DFT results

Compound  Space group  Functional  Energy of formation [eV/atom]
Hf₂SnS₄Se₂  Cm  rVV10  -1.13